Simulation summary

Crystal	Symmetry	Theory	Electronic DOS in a window of about ±0.2 eV centered on the Fermi energy [states/eV per atom]
Hf3W2C2N3	R3m	MS-B86bl	0.400